Computed values

Compound, Symmetry, Case, Method, Result
V2Co3Ga3, "Immm, orthorhombic", -, LDA, shear modulus μ 99 GPa; E-modulus 258 GPa
CuMg2AlS4, "I-42m, tetragonal", temperature: 300, HSE06, "largest principal value of the lattice thermal conductivity tensor at 300 K (HSE06, phonon BTE) 5.57 W m⁻¹ K⁻¹; HSE06-BTE average κ_lat at 300 K with no isotope scattering 5.28 W m⁻¹ K⁻¹; four-phonon scattering rate normalized to the total rate for heat-carrying phonons at 300 K (BTE at the HSE06 level) 14.8 %; phonon mean-free-path at a normalised accumulated thermal conductivity of 0.5 at 300 K (Peierls–Boltzmann equation, HSE06) 96.4 nm; lattice thermal conductivity along the a axis at 300 K from the Boltzmann transport equation with HSE06 5.06 W m⁻¹ K⁻¹; lattice contribution to the thermal conductivity along b at 300 K (Boltzmann transport, HSE06 hybrid functional) 5.06 W m⁻¹ K⁻¹"
Sc2HfN, P63/mmc, start: r²SCAN, G₀W₀@r2SCAN, hot-electron lifetime at 2 eV (G0W0) 3.4 fs; hot-electron inelastic mean free path at 2 eV calculated with G0W0 1.3 nm; G0W0 quasiparticle lifetime of holes 2 eV below the Fermi level 1.4 fs; hole IMFP at 2 eV (G0W0) 0.63 nm; hot-electron inelastic mean free path at 5 eV calculated with G0W0 0.3 nm
Ca5Ge2N6, "C2/c, monoclinic", -, r²SCAN, D_calc 3.65 g/cm3; energy relative to competing phases 14 meV per atom; crystal binding energy relative to isolated atoms 4.53 eV per atom